First-principles data

We ran PBEsol on NbTaMo2C4 in Pmmm, no. 47 and found that its Debye temperature derived from elastic moduli is 675.1 K. We ran PBEsol on AuFrS in Cmcm, no. 63 and found that its Debye temperature derived from elastic moduli is 84.21 K. When AlK2O2F in P-3m1, no. 164 is calculated with PBEsol, the Debye temperature derived from elastic moduli is 549.9 K. When MgCa2Ba in P4/mmm, no. 123 is calculated with HSE06, the Debye temperature derived from elastic moduli is 184.2 K. When Pd2MgBa in R-3m, no. 166 is calculated with PBEsol, the Debye temperature derived from elastic moduli is 213.8 K. When AgAuZnLa in R3m, no. 160 is calculated with PBEsol, the Debye temperature derived from elastic moduli is 169.0 K. We ran HISS on Cd2RbBO3Cl2 in R32, no. 155 and found that its Debye temperature derived from elastic moduli is 199.5 K. When Cu2CdPbS2Se2 in Fmm2 is calculated with PBEsol, the Debye temperature derived from elastic moduli is 207.8 K. We ran PBEsol on InLaS2 in P63/mmc, no. 194 and found that its Debye temperature derived from elastic moduli is 215.2 K. We ran PBEsol on RuNb2Ta in F-43m, no. 216 and found that its Debye temperature derived from elastic moduli is 374.8 K. We ran PBEsol on IrPtMo5Nb in Pmm2, no. 25 and found that its Debye temperature derived from elastic moduli is 375.4 K. We ran PBEsol on Li3WO3F3 in R3 and found that its Debye temperature derived from elastic moduli is 401.4 K. When NbTa5 in Cmmm, no. 65 is calculated with HSE06, the Debye temperature derived from elastic moduli is 251.8 K. When SrBa2SeO6 in Fm-3m, no. 225 is calculated with PBEsol, the Debye temperature derived from elastic moduli is 413.5 K. We ran PBEsol on IrV2Ti in F-43m, no. 216 and found that its Debye temperature derived from elastic moduli is 407.2 K. We ran PBEsol on CdLaAsO in P4/nmm, no. 129 and found that its Debye temperature derived from elastic moduli is 285.6 K. When ZnRb2GeSe4 in I-42m, no. 121 is calculated with PBEsol, the Debye temperature derived from elastic moduli is 182.9 K. We ran PBEsol on CuMoZr2 in Fm-3m, no. 225 and found that its Debye temperature derived from elastic moduli is 334.4 K. When GaB3P2Sb2 in Cmm2, no. 35 is calculated with r²SCAN, the Debye temperature derived from elastic moduli is 519.7 K. When CdLi2GeSe2Te2 in Fmm2, no. 42 is calculated with PBEsol, the Debye temperature derived from elastic moduli is 176.0 K. When Hf2LiIn in P4/mmm is calculated with HISS, the Debye temperature derived from elastic moduli is 261.7 K. When ZrHfB4 in Pmmm, no. 47 is calculated with PBEsol, the Debye temperature derived from elastic moduli is 814.5 K. We ran WC on CsTl2I3 in P-3m1 and found that its Debye temperature derived from elastic moduli is 97.04 K. When Rb4H3I in Pm-3m, no. 221 is calculated with PET-OMAD-S (machine-learned potential), the Debye temperature derived from elastic moduli is 175.8 K.